Calculated properties

1. Si(100)-(2×1), with one F on each dimer atom, etch step (*Si)2(*SiF)SiF + F(g) → (*Si)2SiF2 + *SiF• (F• breaking the Si-Si dimer bond; biaxially strained by -2%), 1.14 nm² cell: rev-vdW-DF2//r2SCAN+rVV10 (remark: not checked against measurements) E(product) − E(separated reactants) -4.06 eV
2. the transition state of the gas-phase protolysis AlH(CH3)2 + CH3SH → Al(CH3S)(CH3)2 + H2, singlet path: ωB97X-D3(BJ) imaginary frequency magnitude 1062 cm^-1, Al–H bond length (additional bond between the reactants) 1.86 Å, Al-H Mayer bond order (extra bond between the reactants) 0.19, sum of Hirshfeld atomic charges Σq over the fragment from reactant 1 -0.06 e
3. O-deficient site (V_O) with added N close to the a-Al$_2$O$_3$/a-InGaZnO$_4$ interface, within non-crystalline InGaZnO$_4$, 0.7 Å from interface no. 2: TASK (remark: one site in one model; the glass itself may hold the carrier; the passivant doesn't stay bonded at the defect; includes a wider rearrangement of the stack; an unsure charge correction; its depth differs with its charge; the same calculation in HSE06 missed its lab check) E$_t$ − E$_v$ (+5/+1), a-InGaZnO$_4$ 0.80 eV
4. amorphous In-Ga-Zn oxide (In:Ga:Zn = 5:1:3), Ga atom (neighbours O at 1.89, 1.91, 1.98 and 2.11 Å; H at 1.61 Å; nearest metal In at 2.99 Å; 1.61 Å from the defect) at an O vacancy with one H 3.8 Å away (charge -1; as H on metal; the missing O was bonded to 1 Ga and 2 Zn; the metals nearest to the vacant site are In at 1.6 Å, In at 1.8 Å, Zn at 1.9 Å, Zn at 3.5 Å and In at 3.6 Å): r²SCAN (remark: not checked against measurements; a learned potential made the glass; it may ionize in a larger cell; metals trap two of the electrons, and in HSE06 such forms are almost never as stable as charge +1; without the cell's charged background, about 0.2 eV higher per unit of positive charge; with the core hole its sign may differ) initial-state chemical shift of the Ga 1s binding energy from its mean in the defect-free film 0.59 eV, initial-state chemical shift of the Ga 1s XPS binding energy from the same atom's defect-free value 0.36 eV
5. ZrSiO4 (I41/amd), Al on Si's site next to F on O's site, in its lowest form at each charge: HSE06 (remark: the supercell may bias an open shell's anisotropy; not checked against measurements) minimum principal component of the elastic dipole tensor, charge state -1, Fermi level at the valence band maximum (positive for expansion) 10.3 eV, middle of the three eigenvalues of the elastic dipole P, charge state q = -1, Fermi level pinned at the VBM, P > 0 for expansion 12.5 eV, largest elastic dipole eigenvalue at charge -1, Fermi energy at the valence-band maximum (positive if the lattice expands) 19.2 eV
6. Nb/Nb(110), single adatom at a close-packed step: transition-state theory on RPBE with PBEsol's prefactor (remark: the same calculation in r2SCAN+rVV10 missed its lab check on barriers; the slab's magnetism may be an artefact) hopping rate per path along the step edge, at its foot, at 25 °C 2e+06 s⁻¹, hopping rate per path along the step edge, at its foot, at 100 °C 3.2e+07 s⁻¹, hopping rate per path along the step edge, at its foot, at 250 °C 7.8e+08 s⁻¹, hopping rate per path along the step edge, at its foot, at 400 °C 4.5e+09 s⁻¹
7. pristine Ru(0001), band of the C-H stretch of CH2 bonded to C and three Ru (the higher in wavenumber of 2 such; one mode per cell) at the reacting site after the step ZnEt* → Zn* + Et* (earlier: ZnEt2 dissociates at its bond to Et), simulation cell of 1.0 nm²: rev-vdW-DF2 (remark: such values missed their lab check in r2SCAN+rVV10; the product may have lower forms) harmonic frequency 2347 cm^-1
8. CNb (No. 225), Au diffusion via vacancies, C-site substitutional–vacancy pair, vacancy also on the C site: r²SCAN q$_{Bader}$(Au) at the transition state -0.86 e, magnetic moment of Au at the transition state 0 Bohr magnetons, V$_{rel}$ (saddle point) 20.7 Å³, minimum Au-C distance at the transition state 2.12 Å, minimum Au-Nb distance at the transition state 2.49 Å
9. gaseous Ru(PF3)5, name: pentakis(trifluorophosphine)ruthenium: binary-encounter-Bethe (BEB) theory on G0W0 levels//ωB97X-D3(BJ) (remark: not checked against measurements) total electron impact ionisation cross-section at 70 eV 32.3 Å², total electron impact ionisation cross-section at 100 eV 34.2 Å², total electron impact ionisation cross-section at 200 eV 30.8 Å², total electron impact ionisation cross-section at 500 eV 20.1 Å², total electron impact ionisation cross-section at 1000 eV 12.7 Å²
10. polar orthorhombic (Pca21) Hf0.5Zr0.5O2 with Al on 6.25% of the cation sites and H on 3.12% of the anion sites, stress-free, one quasi-random Hf15Zr15Al2O62H2 cell, single domain, axis 1 the long one and 3 along the polarization as counted from fluorite: r2SCAN+rVV10 (remark: not checked against measurements) stiffness tensor element c$_{11}$ 354 GPa, stiffness tensor element c$_{22}$ 390 GPa, stiffness tensor element c$_{33}$ 388 GPa, stiffness tensor element c$_{23}$ 132 GPa, stiffness tensor element c$_{13}$ 109 GPa, stiffness tensor element c$_{12}$ 139 GPa
11. gaseous MoCl(NCMe)2⁺, quintet, rearranged, cation of: bis(acetonitrile)chloromolybdenum: ωB97M-V//ωB97X-D3(BJ) triplet–quintet electronic energy gap, E(triplet) − E(quintet) 0.53 eV
12. gaseous Zn(acac)2, name: bis(acetylacetonato)zinc: G0W0@ωB97X-D3(BJ)//ωB97X-D3(BJ) (remark: not checked against measurements) ionisation energy of occupied level 2, counted from the highest, degenerate levels grouped 9.7 eV, ionisation energy of occupied level 3, counted from the highest, degenerate levels grouped 11.0 eV, ionisation energy of occupied level 4, counted from the highest, degenerate levels grouped 11.3 eV, ionisation energy of occupied level 5, counted from the highest, degenerate levels grouped 12.2 eV, ionisation energy of occupied level 6, counted from the highest, degenerate levels grouped 12.3 eV, ionisation energy of occupied level 7, counted from the highest, degenerate levels grouped 12.9 eV